We ran r2SCAN meta-GGA on CrPuS3 (Pnma) and found that its net spin moment is 1.00 μB/atom.
We ran r2SCAN meta-GGA on K2PtO2 (Cmc21) and found that its effective mass of holes in the a direction is 0.91 m0 and its c-axis hole effective mass is 7.8 m0.
We ran r2SCAN meta-GGA on Y2AuZn (P4/mmm) and found that its 450 nm reflectance is 43 %, its 550 nm reflectance is 43 %, its 633 nm reflectance is 48 % and its 650 nm reflectance is 49 %.
When Ti4CoZn (P4/mmm) is calculated with r2SCAN meta-GGA, the 450 nm reflectance is 52 %, the 550 nm reflectance is 58 %, the 633 nm reflectance is 59 % and the 650 nm reflectance is 59 %.
When Ag2SnSe2S (Cmc21) is calculated with r2SCAN+rVV10, the bulk modulus B_0 is 48 GPa.
When TaNb6Bi (Pm-3) is calculated with r2SCAN meta-GGA, the theoretical bandgap is 0.00 eV.
We ran r2SCAN+rVV10 on C15H13Cl3N3NdO (P-1) and found that its C 2p PDOS per atom integrated over occupied states is 2.8, its occupied C 2p band center relative to the valence band maximum is -4.89 eV, its O 2p PDOS per atom integrated over occupied states is 5.0, its occupied O 2p band center relative to the valence band maximum is -4.42 eV, its Cl 3p PDOS per atom integrated over occupied states is 5.6 and its occupied Cl 3p band center relative to the valence band maximum is -1.18 eV.
We ran r2SCAN meta-GGA on PbAl2SiO6 (C2/c) and found that its volume per atom is 13.7 Å³/atom.
When Na2AgGdBr6 (C2) is calculated with r2SCAN+rVV10, the electron DOS mass m_de is 31 m0, the electron effective density of states (Nc) at 300 K is 4.4e+21 cm⁻³, the energy separation to the next conduction band of the same spin is 0.04 eV, the ΔE from CBM to opposite-spin CBM is 0.97 eV, the hole effective mass is 3.0 m0 and the hole DOS mass m_dh is 3.5 m0.
We ran r2SCAN meta-GGA on LaCo3Cu2 (P6/mmm) and found that its shear modulus μ is 48.7 GPa, its Young's modulus is 128 GPa, its Poisson ratio is 0.31, its crystallographic density D_x is 8.21 g cm⁻³, its bulk modulus −V(∂P/∂V) is 115 GPa and its universal elastic anisotropy index is 0.12.
When RbAsIF3 (P-1) is calculated with r2SCAN meta-GGA, the closest As–F contact distance is 1.76 Å, the closest Rb–F contact distance is 2.83 Å and the closest As–I contact distance is 3.27 Å.
We ran r2SCAN meta-GGA on ordered BaAu2In1.5Ga0.5 (P-4m2) and found that its average Bader volume per Ba atom is 27.2 Å^3, its average Bader volume per Au atom is 28.9 Å^3, its average Bader volume per In atom is 22.1 Å^3 and its average Bader volume per Ga atom is 19.9 Å^3.
We ran r2SCAN + spin-orbit coupling on V4WPt5 (P4/mmm) and found that its orbital moment per W atom (M ∥ c) is -0.011 Bohr magnetons and its W orbital moment for magnetization along the a axis is -0.011 Bohr magnetons.
We ran r2SCAN meta-GGA on Mg8Au3Bi2 (Cmmm) and found that its closest Mg–Au contact distance is 2.78 Å and its closest Mg–Bi contact distance is 2.95 Å.
We ran r2SCAN+rVV10 on C18H18O6Zn (C2) and found that its 11 component of the elastic stiffness tensor in Voigt notation is 37.2 GPa, its 12 component of the elastic stiffness tensor in Voigt notation is 14.8 GPa, its 13 component of the elastic stiffness tensor in Voigt notation is 6.9 GPa, its 22 component of the elastic stiffness tensor in Voigt notation is 27.2 GPa, its 23 component of the elastic stiffness tensor in Voigt notation is 11.0 GPa and its 33 component of the elastic stiffness tensor in Voigt notation is 17.3 GPa.
We ran r2SCAN meta-GGA on Ti3GeC (Cmcm) and found that its average interband dielectric loss factor ε″ over the 800–2500 nm band is 22.
We ran r2SCAN meta-GGA on RbBe2AsH2 (Cmcm) and found that its effective mass of electrons along the crystallographic a axis is 0.37 m0, its electron effective mass along c is 0.79 m0 and its m_e*[010] is 0.92 m0.
When La3YPt8 (R3m) is calculated with r2SCAN meta-GGA, the L* value is 80, the color coordinate a* is 1, the CIELAB b* (+ yellow, − blue) is 4 and the chroma in the CIE L*a*b* colour space is 4.
When Ba5Sb2O9(O2) (C2/c) is calculated with r2SCAN meta-GGA, the O 2p PDOS per atom integrated over occupied states is 5.1 and the occupied O 2p band center relative to the valence band maximum is -2.56 eV.
We ran r2SCAN meta-GGA on In5GaBi (P4/mmm) and found that its closest In–Ga contact distance is 2.94 Å and its closest In–Bi contact distance is 3.22 Å.
When Sr(IO3)2·H2O (C2/c) is calculated with r2SCAN meta-GGA, the hole mass 5° off the c-axis is 2.0 m0, the hole effective mass m_h* at 5° from the (100) normal is 4.3 m0 and the hole effective mass along the b axis is 7.0 m0.
When SrLaPd4 (F-43m) is calculated with r2SCAN meta-GGA, the shear modulus μ is 30.9 GPa, the Young's modulus is 84.3 GPa, the Poisson ratio is 0.36, the crystallographic density D_x is 9.00 g cm⁻³, the bulk modulus −V(∂P/∂V) is 102 GPa and the universal elastic anisotropy index is 0.60.
When YRh4O8 (R-3m) is calculated with r2SCAN meta-GGA, the Y 4d PDOS per atom integrated over occupied states is 1.2, the mean energy of the filled yttrium 4d states measured from the Fermi level is -4.80 eV, the Rh 4d PDOS per atom integrated over occupied states is 7.2, the mean energy of the filled rhodium 4d states measured from the Fermi level is -2.84 eV, the O 2p PDOS per atom integrated over occupied states is 4.8 and the mean energy of the filled oxygen 2p states measured from the Fermi level is -4.62 eV.
We ran r2SCAN meta-GGA on La8PtSn2 (C2/m) and found that its ε″ (interband, 3 eV) is 12 and its ε″ (interband, 5 eV) is 6.0.